RbSn2PCl6 (P4/mmm), -1.2% biaxial strain in the (100) plane by SCAN => density of states within about 0.2 eV of the Fermi energy 1.397 states/eV per atom
Nb$_2$O$_6$Ti (P$\bar{3}$m1, No. 164) by DFT (PBEsol) => density of states within about 0.2 eV of the Fermi energy 0.958 states/eV per atom, electron spin polarization in an energy window around E$_F$ 4.14 %
Na2NF (P-6m2), at 5 GPa by MS2 => density of states within about 0.2 eV of the Fermi energy 0.256 states/eV per atom
RhCu (Cmmm), at 3 GPa by DFT (PBE) => density of states within about 0.2 eV of the Fermi energy 1.278 states/eV per atom, mean magnitude of the group velocity on the Fermi surface 3.437 10⁵ m/s
Ag$_4$BaPSb (R3m, No. 160) by DFT (PBE) (remark: doubtful: the average over energy may be far from the value at the Fermi level itself, and can even change the other way) => density of states within about 0.2 eV of the Fermi energy 0.166 states/eV per atom
CMo$_2$Si (R$\bar{3}$m, No. 166) by DFT-LDA => density of states within about 0.2 eV of the Fermi energy 0.723 states/eV per atom, mean magnitude of the group velocity on the Fermi surface 4.123 10⁵ m/s
Cl$_2$P$_2$TaY (R$\bar{3}$m, No. 166), at p = 6 GPa by r²SCAN+rVV10 => density of states within about 0.2 eV of the Fermi energy 0.430 states/eV per atom
TaMoS4, sheet, +1.5% biaxial strain in its plane by DFT (PBEsol) => density of states within about 0.2 eV of the Fermi energy 0.413 states/eV per atom, strain-induced change in total energy 6.567 meV per atom, average in-plane stress (tensile positive) 2.331 N/m